First-principles data

RPBE on rescaled r2SCAN geometries run on excess nitrogen atom in a-W2C, averaged over cells, excluding ZPE (remark: not checked against measurements; the chain of hops may not join up in DFT; for H in metallic glasses such barriers are mostly above the measured ones; a learned potential made the glass) finished: activation energy Qp for permeation from gaseous N2 on a per-atom basis = 1.86 eV